When CaMgGe2O6 (C2/c) is calculated with derived from AMSET without the carriers' screening of phonons (r2SCAN's bands fitted to HSE06's, with spin-orbit coupling), and from the phonons' Boltzmann equation (r2SCAN), the peak figure of merit with holes at 900 K for the lattice scaled from 300 K is 0.0463.

When orthorhombic TiMg4N4 (Cmcm) (temperature: 900, bands: hse06, carriers: holes, doping: 19) is calculated with derived from AMSET without the carriers' screening of phonons (r2SCAN's bands fitted to HSE06's, with spin-orbit coupling), and from the phonons' Boltzmann equation (r2SCAN), the peak figure of merit with holes at 900 K for the lattice scaled from 300 K is 0.129.

When trigonal ordered Mg0.5Zn0.5Se0.5S0.5 (P3m1) is calculated with derived from AMSET without the carriers' screening of phonons (r2SCAN's bands fitted to HSE06's, with spin-orbit coupling), and from the phonons' Boltzmann equation (r2SCAN+rVV10), the peak figure of merit with holes at 900 K for the lattice scaled from 300 K is 0.127.

When K2GeP2 (Ibam) is calculated with derived from AMSET without the carriers' screening of phonons (r2SCAN's bands fitted to HSE06's, with spin-orbit coupling), and from the phonons' Boltzmann equation (r2SCAN+rVV10), the peak figure of merit with holes at 900 K for the lattice scaled from 300 K is 0.385.

We ran derived from AMSET without the carriers' screening of phonons (r2SCAN's bands fitted to HSE06's, with spin-orbit coupling), and from the phonons' Boltzmann equation (r2SCAN+rVV10) on tetragonal AlZn2AgTe4 (I-42m) and found that its peak figure of merit with holes at 900 K for the lattice scaled from 300 K is 0.878.

When rhombohedral Sr2SbBr (R-3m) is calculated with derived from AMSET without the carriers' screening of phonons (r2SCAN's bands fitted to HSE06's, with spin-orbit coupling), and from the phonons' Boltzmann equation (r2SCAN+rVV10), the peak figure of merit with holes at 900 K for the lattice scaled from 300 K is 0.399.

When tetragonal ordered Mg0.75Zn0.25Te (I-42m) (temperature: 300) is calculated with derived from AMSET without the carriers' screening of phonons (r2SCAN's bands fitted to HSE06's, with spin-orbit coupling), and from the phonons' Boltzmann equation (r2SCAN), the peak figure of merit with holes at 900 K for the lattice scaled from 300 K is 0.268.

When tetragonal AlCd2CuTe4 (I-42m) is calculated with derived from AMSET without the carriers' screening of phonons (r2SCAN's bands fitted to HSE06's, with spin-orbit coupling), and from the phonons' Boltzmann equation (r2SCAN+rVV10), the peak figure of merit with holes at 900 K for the lattice scaled from 300 K is 0.877.